According to HSE06 (partly with r2SCAN force constants) + T-matrix and Boltzmann transport, zinc at the carbon position in 4H-SiC (4H polytype, 1×10²⁰ cm⁻³ neutral defects on hexagonal C sites, 2 unpaired electrons each, orientational average) (remark: the same calculation in r2SCAN missed its lab check; leaves out scattering by the defect's spin or reorientation; may not be converged in the phonon mesh; from a small supercell, whose images affect the defect strongly) has a lattice thermal conductivity suppression (1 − κL/κL,0) at 300 K of 71 % and a 300 K thermal resistivity rise due to defects of 5.1 m K/kW. According to r2SCAN + T-matrix and Boltzmann transport, Sc on Al's site in α-Al2O3 (R-3c) (neutral, 1e20 defects/cm³, averaged over directions) (remark: this method missed its lab check) has a lattice thermal conductivity suppression (1 − κL/κL,0) at 300 K of 13 % and a 300 K thermal resistivity rise due to defects of 3.6 m K/kW. At the PBEsol (partly with r2SCAN force constants) + T-matrix and Boltzmann transport level, magnesium at the gallium position in corundum-type Ga₂O₃ (-1 charge state, 1 × 10²⁰ defects per cm³, excluding scattering by free carriers, isotropic average) (remark: the same calculation in r2SCAN missed its lab check on dopants that give free carriers; the defect's scattering is probably a little low) shows a lattice thermal conductivity suppression (1 − κL/κL,0) at 300 K of 3.2 % and a 300 K thermal resistivity rise due to defects of 2.2 m K/kW. According to HSE06 (partly with r2SCAN force constants) + T-matrix and Boltzmann transport, chlorine at a substitutional site in C (Fd3̄m) (1×10²⁰ cm⁻³ of defects in the +1 charge state, neglecting phonon-carrier scattering) (remark: the same calculation in r2SCAN missed its lab check on dopants that give free carriers; from a small supercell, whose images affect the defect strongly) has a lattice thermal conductivity suppression (1 − κL/κL,0) at 300 K of 80 % and a 300 K thermal resistivity rise due to defects of 1.5 m K/kW. At the PBEsol (partly with r2SCAN force constants) + T-matrix and Boltzmann transport level, arsenic at the zinc position in ZnInGaO₄ (R3m) (ordered host, defect charge +3, defect density 1E20/cm³, carrier scattering of phonons omitted, direction-averaged) (remark: the same calculation in r2SCAN missed its lab check on dopants that give free carriers; the defect's scattering is probably a little low; the real, disordered material conducts heat much less well; probably a little high, from the phonon mesh) shows a lattice thermal conductivity suppression (1 − κL/κL,0) at 300 K of 29 % and a 300 K thermal resistivity rise due to defects of 17 m K/kW. At the HSE06 (partly with r2SCAN force constants) + T-matrix and Boltzmann transport level, arsenic at the aluminum position in wurtzite AlN (q = -2, As relaxed off-site, no electron–phonon scattering, defect density 1e20 cm⁻³, isotropic average) (remark: the same calculation in r2SCAN missed its lab check on dopants that give free carriers; the defect's scattering is probably a little low; from a small supercell, whose images affect the defect strongly) shows a lattice thermal conductivity suppression (1 − κL/κL,0) at 300 K of 73 % and a 300 K thermal resistivity rise due to defects of 7.9 m K/kW. According to r2SCAN + T-matrix and Boltzmann transport, phosphorus at the silicon position in zinc-blende Ge₀.₅Si₀.₅ (modeled as ordered, q = +1 defects at 1E20/cm³, no phonon scattering by electrons or holes) (remark: this method missed its lab check on dopants that give free carriers; the real, disordered material conducts heat much less well) has a lattice thermal conductivity suppression (1 − κL/κL,0) at 300 K of 8.9 % and a 300 K thermal resistivity rise due to defects of 0.77 m K/kW. According to HSE06 (partly with r2SCAN force constants) + T-matrix and Boltzmann transport, germanium at the beryllium position in α-BeO (isotropic average, with 1e20 neutral defects per cm³) (remark: the same calculation in r2SCAN missed its lab check) has a lattice thermal conductivity suppression (1 − κL/κL,0) at 300 K of 67 % and a 300 K thermal resistivity rise due to defects of 5.4 m K/kW.